{"compound": "PI4Cl3", "space_group": "#11", "method": "HSE06", "calculated direct gap E_g^dir [eV]": 2.36}
{"compound": "Na2Be2O3", "space_group": "I213", "method": "HSE06", "E_form [eV per atom]": -2.15}
{"compound": "Fe2F5", "space_group": "#15", "method": "r2SCAN+U", "density ρ [g cm⁻³]": 3.84, "energy above the convex hull of competing phases [meV/atom]": 35}
{"compound": "LiMnNbTe4", "space_group": "#82", "method": "r²SCAN", "E_form [eV per atom]": -0.49}
{"compound": "SiOS", "space_group": "#36", "method": "r2SCAN+D4", "E_form [eV per atom]": -1.87}
{"compound": "Sr2CuMnO5", "space_group": "Pmmm", "method": "r2SCAN+U", "net spin moment [μ_B/atom]": 0.00}
{"compound": "PbFe2F6", "space_group": "#15", "method": "PBE+U", "E_form [eV per atom]": -2.61}
{"compound": "Hf2MnFe3", "space_group": "#194", "method": "r²SCAN", "magnetocrystalline anisotropy field from self-consistent r2SCAN calculations [T]": 3.2, "magnetic hardness parameter κ (self-consistent r2SCAN)": 1.30, "upper bound on (BH)_max from self-consistent r2SCAN [kJ/m³]": 181, "μ_0M (r2SCAN) [T]": 0.95}